crystal & space group & functional & formation energy per atom [eV/atom] \\
\hline
BeZn2STeSe & C2 & PET-OMAD-S (machine-learned potential) & -0.6 \\